Relaxed structures from a DFT study of interstitial N at the threading edge (a-type) dislocation in AlN (P63mc)

They can include metastable forms and reference structures, such as a clean host or a free molecule. Learned potentials proposed many of the starting structures, and made any amorphous part.

The defect in the dipole's cell (Al340N341, charge +3), relaxed in r2SCAN:
681
Lattice="26.4386 0 -0.0002 1.6211 26.9622 -0.0001 0 0 9.9566" pbc="T T T"
Al 22.192 16.184 0
Al 20.883 18.957 0.009
Al 18.027 19.326 0.021
Al 15.062 19.516 0.004
Al 16.891 22.126 0.007
Al 22.163 24.44 0
Al 18.752 24.672 0.008
Al 15.457 24.84 0.001
Al 19.997 22.018 0.058
N 8.982 9.052 1.816
N 20.871 19.094 1.845
N 23.591 19.288 1.824
N 22.187 0.13 1.905
N 18.921 0.163 1.913
N 25.488 0.24 1.901
N 15.605 0.347 1.908
N 2.382 0.429 1.899
N 5.703 0.6 1.9
N 12.284 0.551 1.905
N 8.992 0.66 1.903
N 20.573 2.805 1.899
N 23.805 2.822 1.897
N 0.641 2.933 1.896
N 17.331 2.883 1.901
N 3.962 3.108 1.897
N 14.031 3.058 1.901
N 7.324 3.308 1.901
N 10.676 3.284 1.902
N 19.014 5.507 1.893
N 22.19 5.474 1.891
N 25.376 5.523 1.891
N 15.811 5.621 1.897
N 2.165 5.652 1.895
N 12.53 5.835 1.904
N 5.465 5.871 1.903
N 8.987 6.239 1.93
N 20.662 8.185 1.882
N 23.723 8.189 1.881
N 17.62 8.274 1.882
N 26.774 8.287 1.88
N 14.629 8.449 1.878
N 3.332 8.474 1.875
N 11.753 8.727 1.853
N 6.206 8.758 1.851
N 22.193 10.892 1.874
N 19.215 10.953 1.876
N 25.172 10.958 1.874
N 1.677 11.14 1.874
N 16.274 11.126 1.877
N 4.585 11.377 1.867
N 13.372 11.361 1.869
N 7.484 11.616 1.852
N 10.48 11.609 1.853
N 20.724 13.627 1.87
N 23.665 13.626 1.868
N 17.807 13.803 1.877
N 26.574 13.815 1.873
N 3.054 14.028 1.873
N 14.899 14.028 1.877
N 5.984 14.233 1.867
N 11.975 14.23 1.869
N 8.981 14.302 1.865
N 22.207 16.294 1.86
N 19.322 16.461 1.876
N 25.047 16.493 1.87
N 1.529 16.684 1.879
N 16.425 16.703 1.886
N 4.472 16.877 1.877
N 13.483 16.884 1.88
N 7.471 16.977 1.874
N 10.489 16.979 1.875
N 26.407 19.319 1.883
N 18.03 19.365 1.902
N 2.897 19.513 1.884
N 15.066 19.536 1.892
N 5.921 19.63 1.882
N 12.041 19.641 1.885
N 8.982 19.674 1.882
N 20.097 21.902 1.91
N 16.899 22.114 1.907
N 27.455 22.056 1.902
N 4.22 22.223 1.893
N 7.397 22.313 1.892
N 10.562 22.326 1.893
N 13.726 22.257 1.899
N 22.171 24.353 1.941
N 25.497 24.46 1.922
N 18.785 24.602 1.92
N 2.435 24.725 1.901
N 15.471 24.81 1.909
N 5.728 24.888 1.898
N 12.214 24.942 1.902
N 8.978 24.969 1.898
N 23.284 20.644 2.092
N 24.177 21.532 2.18
Al 18.936 1.999 2.48
Al 22.19 1.967 2.478
Al 25.467 2.062 2.474
Al 2.341 2.229 2.476
Al 15.642 2.158 2.481
Al 5.675 2.407 2.476
Al 12.316 2.363 2.48
Al 8.995 2.478 2.478
Al 20.593 4.617 2.477
Al 23.793 4.633 2.476
Al 0.581 4.735 2.476
Al 17.385 4.693 2.478
Al 3.858 4.9 2.478
Al 14.128 4.857 2.48
Al 7.227 5.104 2.496
Al 10.782 5.077 2.501
Al 19.109 7.307 2.479
Al 22.193 7.274 2.478
Al 25.282 7.322 2.478
Al 1.909 7.445 2.479
Al 16.054 7.419 2.481
Al 4.903 7.634 2.481
Al 13.061 7.605 2.482
Al 7.719 7.936 2.489
Al 10.23 7.913 2.486
Al 20.684 9.973 2.477
Al 23.702 9.976 2.477
Al 17.688 10.067 2.478
Al 26.703 10.078 2.476
Al 14.739 10.248 2.475
Al 3.216 10.268 2.474
Al 6.117 10.527 2.47
Al 11.84 10.505 2.47
Al 8.981 10.749 2.467
Al 19.212 12.73 2.478
Al 22.192 12.66 2.477
Al 25.173 12.731 2.476
Al 1.668 12.927 2.473
Al 16.279 12.917 2.477
Al 13.371 13.146 2.474
Al 4.585 13.155 2.472
Al 7.501 13.362 2.473
Al 10.461 13.357 2.474
Al 20.704 15.378 2.481
Al 23.679 15.371 2.482
Al 17.791 15.58 2.483
Al 26.589 15.586 2.473
Al 3.069 15.806 2.477
Al 14.889 15.815 2.48
Al 6.004 16 2.476
Al 11.958 16 2.478
Al 8.982 16.067 2.476
Al 22.197 18.005 2.47
Al 19.343 18.217 2.494
Al 25.087 18.229 2.481
Al 1.514 18.452 2.485
Al 16.472 18.488 2.493
Al 4.455 18.654 2.479
Al 13.514 18.665 2.483
Al 7.467 18.753 2.477
Al 10.501 18.756 2.478
Al 26.079 21.012 2.529
Al 18.357 21.12 2.521
Al 2.708 21.283 2.471
Al 15.246 21.313 2.49
Al 5.846 21.41 2.475
Al 12.117 21.424 2.48
Al 8.984 21.457 2.477
Al 23.869 23.641 2.53
Al 20.376 23.699 2.52
Al 27.288 23.842 2.478
Al 17.05 23.905 2.494
Al 4.138 24.009 2.477
Al 13.799 24.049 2.484
Al 7.377 24.103 2.477
Al 10.586 24.118 2.479
Al 22.169 26.263 2.482
Al 25.484 26.341 2.464
Al 18.833 26.42 2.491
Al 2.39 26.526 2.476
Al 15.514 26.615 2.484
Al 5.704 26.687 2.476
Al 12.234 26.747 2.479
Al 8.98 26.772 2.477
Al 21.329 20.719 2.599
N 7.689 7.84 4.339
N 10.262 7.823 4.339
N 6.119 10.5 4.349
N 8.98 10.72 4.324
N 7.507 13.345 4.348
N 10.452 13.338 4.349
N 22.194 17.94 4.312
N 25.006 18.221 4.343
N 18.938 2.005 4.391
N 22.19 1.976 4.389
N 25.47 2.092 4.382
N 15.647 2.171 4.393
N 2.339 2.256 4.385
N 5.676 2.431 4.391
N 12.316 2.382 4.395
N 8.996 2.498 4.393
N 20.595 4.623 4.381
N 23.791 4.644 4.379
N 17.392 4.7 4.383
N 0.576 4.755 4.379
N 3.85 4.921 4.384
N 14.136 4.871 4.387
N 7.236 5.131 4.392
N 10.767 5.108 4.393
N 19.115 7.304 4.371
N 22.193 7.275 4.37
N 25.276 7.323 4.369
N 1.893 7.44 4.366
N 16.07 7.407 4.369
N 4.869 7.61 4.359
N 13.094 7.578 4.361
N 20.683 9.966 4.365
N 23.704 9.972 4.364
N 17.684 10.053 4.365
N 26.707 10.068 4.363
N 14.735 10.227 4.364
N 3.219 10.252 4.361
N 11.837 10.476 4.351
N 19.2 12.714 4.362
N 22.192 12.654 4.36
N 25.186 12.721 4.36
N 1.68 12.913 4.362
N 16.267 12.899 4.366
N 4.595 13.141 4.359
N 13.359 13.127 4.361
N 20.691 15.354 4.353
N 23.689 15.355 4.353
N 17.784 15.566 4.368
N 26.597 15.576 4.358
N 3.069 15.801 4.365
N 14.884 15.8 4.37
N 6.006 15.991 4.361
N 11.952 15.988 4.362
N 8.98 16.058 4.359
N 19.367 18.203 4.365
N 1.452 18.467 4.374
N 16.495 18.479 4.382
N 4.43 18.652 4.373
N 13.525 18.659 4.376
N 7.46 18.752 4.37
N 10.502 18.754 4.371
N 21.536 20.698 4.438
N 18.463 21.126 4.434
N 25.894 21.096 4.448
N 2.658 21.29 4.383
N 15.288 21.317 4.401
N 5.828 21.417 4.382
N 12.131 21.429 4.386
N 8.983 21.463 4.381
N 23.915 23.61 4.442
N 20.415 23.669 4.433
N 17.078 23.908 4.409
N 27.277 23.863 4.392
N 4.125 24.023 4.39
N 7.372 24.117 4.387
N 10.59 24.13 4.388
N 13.813 24.06 4.395
N 22.174 26.254 4.397
N 18.846 26.421 4.405
N 25.495 26.384 4.374
N 2.385 26.554 4.388
N 15.522 26.629 4.398
N 5.7 26.709 4.389
N 8.98 26.79 4.39
N 12.236 26.763 4.393
Al 12.537 5.845 4.939
Al 5.455 5.883 4.936
Al 8.982 6.299 4.859
Al 8.982 8.992 4.937
Al 18.906 0.214 4.971
Al 22.194 0.188 4.969
Al 25.521 0.319 4.964
Al 15.591 0.383 4.973
Al 2.4 0.477 4.966
Al 5.711 0.631 4.965
Al 12.275 0.581 4.969
Al 8.992 0.685 4.965
Al 20.57 2.839 4.966
Al 17.322 2.916 4.965
Al 23.813 2.861 4.963
Al 0.654 2.978 4.961
Al 3.968 3.144 4.96
Al 14.025 3.089 4.963
Al 7.326 3.337 4.955
Al 10.672 3.315 4.955
Al 19.014 5.521 4.961
Al 22.19 5.491 4.961
Al 25.377 5.541 4.958
Al 15.815 5.634 4.957
Al 2.161 5.671 4.954
Al 20.661 8.18 4.964
Al 23.724 8.184 4.963
Al 17.619 8.264 4.964
Al 26.775 8.279 4.962
Al 14.632 8.431 4.963
Al 3.33 8.458 4.961
Al 6.212 8.72 4.952
Al 11.748 8.691 4.952
Al 19.202 10.928 4.966
Al 22.192 10.869 4.966
Al 25.183 10.933 4.965
Al 1.693 11.113 4.963
Al 16.257 11.099 4.965
Al 4.602 11.349 4.96
Al 13.355 11.332 4.961
Al 7.498 11.584 4.957
Al 10.467 11.576 4.957
Al 20.705 13.58 4.97
Al 23.675 13.578 4.97
Al 17.781 13.767 4.968
Al 26.602 13.77 4.966
Al 3.079 13.999 4.964
Al 14.875 13.997 4.966
Al 6.004 14.208 4.962
Al 11.956 14.204 4.963
Al 8.982 14.281 4.96
Al 22.184 16.196 4.964
Al 19.296 16.412 4.978
Al 25.082 16.395 4.974
Al 1.552 16.655 4.974
Al 16.401 16.669 4.975
Al 4.492 16.854 4.969
Al 13.466 16.861 4.971
Al 7.479 16.962 4.966
Al 10.484 16.964 4.966
Al 20.865 19.025 5.004
Al 18.031 19.328 4.994
Al 26.362 19.291 5.004
Al 2.892 19.497 4.981
Al 15.065 19.518 4.983
Al 5.923 19.623 4.972
Al 12.039 19.633 4.974
Al 8.983 19.669 4.97
Al 20.179 21.875 5.047
Al 16.911 22.121 5
Al 27.511 22.103 4.997
Al 4.233 22.236 4.975
Al 7.403 22.324 4.971
Al 10.564 22.335 4.972
Al 13.727 22.266 4.98
Al 22.126 24.455 4.986
Al 18.769 24.631 4.992
Al 25.615 24.636 4.968
Al 2.473 24.781 4.976
Al 15.462 24.836 4.98
Al 5.743 24.918 4.97
Al 8.983 24.99 4.969
Al 12.21 24.963 4.972
Al 23.5 18.878 5.086
Al 24.415 22.009 5.217
N 11.753 8.727 6.832
N 6.206 8.759 6.829
N 8.982 9.052 6.794
N 4.585 11.378 6.845
N 13.371 11.36 6.848
N 7.484 11.617 6.83
N 10.48 11.609 6.831
N 20.716 13.604 6.847
N 23.667 13.608 6.845
N 5.984 14.234 6.846
N 11.974 14.231 6.847
N 8.981 14.303 6.843
N 22.19 16.225 6.823
N 22.194 0.147 6.889
N 18.918 0.179 6.887
N 15.61 0.34 6.887
N 25.51 0.279 6.879
N 2.389 0.437 6.877
N 12.287 0.548 6.884
N 5.705 0.601 6.878
N 8.994 0.659 6.881
N 20.571 2.811 6.877
N 23.809 2.829 6.876
N 0.649 2.945 6.874
N 17.328 2.886 6.879
N 3.965 3.111 6.875
N 14.032 3.056 6.88
N 7.325 3.308 6.879
N 10.677 3.282 6.881
N 19.012 5.508 6.871
N 22.19 5.476 6.869
N 25.378 5.525 6.869
N 15.809 5.621 6.875
N 2.168 5.656 6.873
N 12.53 5.834 6.882
N 5.466 5.872 6.881
N 8.987 6.239 6.908
N 20.662 8.183 6.86
N 23.724 8.188 6.859
N 17.618 8.272 6.86
N 26.775 8.287 6.858
N 14.629 8.448 6.856
N 3.333 8.475 6.854
N 19.212 10.946 6.853
N 22.193 10.885 6.852
N 25.175 10.953 6.852
N 1.678 11.14 6.853
N 16.272 11.123 6.855
N 17.802 13.796 6.856
N 26.578 13.812 6.853
N 3.054 14.031 6.852
N 14.897 14.027 6.856
N 19.313 16.441 6.86
N 25.055 16.471 6.851
N 1.526 16.689 6.858
N 16.422 16.701 6.865
N 4.47 16.878 6.855
N 13.481 16.885 6.858
N 7.47 16.978 6.852
N 10.488 16.98 6.853
N 20.85 19.026 6.875
N 23.466 19.124 6.866
N 26.357 19.322 6.863
N 18.032 19.353 6.877
N 2.878 19.514 6.866
N 15.068 19.534 6.87
N 5.914 19.63 6.862
N 12.042 19.641 6.864
N 8.98 19.674 6.861
N 16.95 22.097 6.903
N 27.483 22.078 6.882
N 4.22 22.222 6.875
N 7.397 22.312 6.871
N 10.566 22.325 6.873
N 13.74 22.254 6.881
N 22.169 24.432 6.893
N 18.811 24.576 6.906
N 25.584 24.601 6.866
N 2.449 24.74 6.881
N 15.483 24.801 6.89
N 5.731 24.89 6.877
N 12.218 24.94 6.881
N 8.98 24.968 6.877
N 20.294 21.821 6.966
N 24.287 21.952 7.052
Al 6.117 10.527 7.448
Al 11.839 10.504 7.448
Al 8.98 10.75 7.445
Al 21.785 20.565 7.366
Al 26.029 21.062 7.446
Al 23.929 23.826 7.41
Al 18.932 2.006 7.459
Al 22.19 1.979 7.457
Al 25.477 2.083 7.458
Al 2.345 2.235 7.456
Al 15.644 2.155 7.458
Al 5.677 2.408 7.455
Al 12.317 2.36 7.457
Al 8.996 2.477 7.456
Al 20.592 4.62 7.456
Al 23.793 4.638 7.455
Al 0.585 4.742 7.455
Al 17.384 4.694 7.456
Al 3.86 4.902 7.457
Al 14.128 4.856 7.458
Al 7.228 5.104 7.474
Al 10.783 5.076 7.479
Al 19.108 7.307 7.457
Al 22.193 7.275 7.456
Al 25.283 7.323 7.456
Al 1.911 7.447 7.458
Al 16.052 7.418 7.459
Al 4.904 7.635 7.459
Al 13.061 7.605 7.46
Al 7.719 7.936 7.467
Al 10.229 7.913 7.464
Al 20.683 9.969 7.456
Al 23.703 9.974 7.455
Al 17.685 10.064 7.456
Al 26.704 10.077 7.455
Al 14.737 10.246 7.454
Al 3.217 10.269 7.453
Al 19.205 12.719 7.456
Al 22.191 12.652 7.455
Al 25.177 12.725 7.455
Al 1.67 12.927 7.453
Al 16.275 12.913 7.455
Al 13.369 13.146 7.452
Al 4.585 13.157 7.451
Al 7.501 13.362 7.451
Al 10.46 13.357 7.452
Al 20.692 15.349 7.459
Al 23.681 15.352 7.455
Al 17.783 15.573 7.459
Al 26.587 15.587 7.459
Al 3.065 15.81 7.456
Al 14.887 15.815 7.458
Al 6.002 16.002 7.455
Al 11.957 16.001 7.456
Al 8.981 16.068 7.454
Al 22.18 17.92 7.459
Al 19.336 18.201 7.469
Al 24.992 18.24 7.46
Al 1.475 18.462 7.466
Al 16.476 18.49 7.467
Al 4.442 18.656 7.458
Al 13.516 18.666 7.46
Al 7.464 18.754 7.455
Al 10.5 18.757 7.456
Al 18.472 21.098 7.453
Al 2.702 21.287 7.467
Al 15.273 21.309 7.46
Al 5.845 21.41 7.456
Al 12.124 21.423 7.457
Al 8.986 21.457 7.455
Al 20.433 23.66 7.469
Al 17.072 23.893 7.468
Al 27.297 23.869 7.466
Al 4.14 24.011 7.458
Al 13.806 24.046 7.462
Al 7.378 24.103 7.456
Al 10.589 24.117 7.458
Al 22.158 26.29 7.466
Al 18.843 26.409 7.459
Al 25.517 26.399 7.468
Al 2.397 26.539 7.458
Al 15.52 26.609 7.46
Al 5.706 26.688 7.455
Al 12.236 26.745 7.457
Al 8.981 26.771 7.455
Al 23.997 21.8 9.01
N 22.408 20.679 9.212
N 19.116 7.303 9.349
N 22.194 7.274 9.349
N 25.276 7.321 9.348
N 1.892 7.438 9.345
N 16.07 7.407 9.347
N 4.869 7.609 9.337
N 13.094 7.579 9.34
N 7.688 7.84 9.317
N 10.262 7.823 9.318
N 20.683 9.966 9.344
N 23.704 9.971 9.343
N 17.684 10.052 9.344
N 26.707 10.068 9.342
N 14.735 10.228 9.342
N 3.218 10.252 9.34
N 6.119 10.5 9.327
N 11.836 10.476 9.33
N 8.979 10.72 9.302
N 19.199 12.712 9.342
N 22.192 12.651 9.34
N 25.186 12.719 9.339
N 1.678 12.916 9.342
N 16.266 12.899 9.344
N 4.593 13.142 9.337
N 13.358 13.127 9.34
N 7.506 13.345 9.326
N 10.452 13.338 9.327
N 20.693 15.348 9.339
N 23.688 15.348 9.332
N 17.783 15.568 9.347
N 26.584 15.583 9.346
N 3.062 15.804 9.344
N 14.883 15.801 9.348
N 6.003 15.992 9.339
N 11.951 15.988 9.341
N 8.979 16.059 9.337
N 22.191 17.902 9.328
N 24.977 18.223 9.341
N 7.456 18.753 9.348
N 10.501 18.754 9.349
N 25.814 21.071 9.35
N 23.864 23.646 9.339
N 18.938 2.008 9.371
N 22.191 1.973 9.368
N 25.466 2.079 9.367
N 15.645 2.177 9.369
N 2.337 2.252 9.365
N 5.675 2.43 9.369
N 12.316 2.382 9.372
N 8.995 2.497 9.371
N 20.596 4.623 9.36
N 23.792 4.641 9.358
N 17.392 4.701 9.362
N 0.575 4.75 9.359
N 3.849 4.919 9.363
N 14.135 4.872 9.365
N 7.235 5.131 9.371
N 10.766 5.108 9.371
N 19.363 18.212 9.35
N 1.435 18.47 9.354
N 16.497 18.481 9.362
N 4.422 18.654 9.35
N 13.525 18.658 9.354
N 18.488 21.111 9.385
N 2.624 21.293 9.376
N 15.289 21.313 9.372
N 5.818 21.418 9.362
N 12.131 21.428 9.363
N 8.98 21.463 9.359
N 20.422 23.697 9.397
N 17.083 23.909 9.387
N 27.245 23.852 9.379
N 4.116 24.021 9.369
N 7.369 24.117 9.365
N 10.589 24.13 9.366
N 13.814 24.06 9.373
N 22.166 26.257 9.39
N 25.485 26.345 9.385
N 18.844 26.439 9.375
N 2.38 26.544 9.369
N 15.523 26.63 9.375
N 5.698 26.706 9.368
N 8.98 26.789 9.368
N 12.236 26.763 9.371
Al 8.982 6.299 9.837
Al 23.449 19.122 9.76
Al 22.192 0.181 9.946
Al 25.508 0.293 9.947
Al 2.395 0.469 9.945
Al 5.709 0.629 9.943
Al 12.274 0.582 9.946
Al 8.991 0.685 9.943
Al 20.572 2.838 9.944
Al 17.322 2.917 9.944
Al 23.812 2.857 9.942
Al 0.651 2.971 9.941
Al 3.966 3.142 9.938
Al 14.023 3.092 9.941
Al 7.326 3.337 9.933
Al 10.672 3.316 9.934
Al 19.015 5.521 9.94
Al 22.191 5.49 9.94
Al 25.377 5.54 9.938
Al 15.815 5.635 9.935
Al 2.16 5.668 9.933
Al 12.537 5.846 9.918
Al 5.454 5.882 9.915
Al 20.661 8.179 9.942
Al 23.724 8.184 9.941
Al 17.619 8.263 9.943
Al 26.775 8.278 9.94
Al 14.632 8.432 9.941
Al 3.329 8.457 9.939
Al 6.212 8.72 9.93
Al 11.748 8.691 9.931
Al 8.981 8.992 9.916
Al 19.202 10.927 9.945
Al 22.192 10.868 9.945
Al 25.183 10.932 9.943
Al 1.692 11.114 9.941
Al 16.257 11.099 9.943
Al 4.601 11.35 9.938
Al 13.355 11.332 9.939
Al 7.497 11.584 9.935
Al 10.466 11.576 9.935
Al 20.705 13.577 9.949
Al 23.675 13.577 9.946
Al 17.781 13.766 9.947
Al 26.597 13.776 9.942
Al 3.077 14.001 9.942
Al 14.874 13.997 9.944
Al 6.003 14.208 9.94
Al 11.956 14.204 9.941
Al 8.981 14.282 9.938
Al 25.061 16.426 9.938
Al 1.542 16.66 9.948
Al 4.487 16.856 9.947
Al 13.465 16.861 9.949
Al 7.477 16.963 9.944
Al 10.483 16.964 9.945
Al 26.33 19.31 9.949
Al 5.918 19.623 9.949
Al 8.981 19.669 9.948
Al 27.411 22.075 9.949
Al 7.397 22.323 9.948
Al 10.562 22.334 9.949
Al 5.737 24.915 9.948
Al 8.981 24.989 9.947
Al 12.208 24.963 9.95
Al 18.908 0.217 9.952
Al 15.587 0.392 9.95
Al 19.297 16.404 9.954
Al 16.399 16.669 9.954
Al 2.877 19.498 9.954
Al 12.038 19.633 9.952
Al 4.213 22.234 9.951
Al 13.724 22.265 9.955
Al 25.528 24.54 9.951
Al 2.451 24.763 9.95
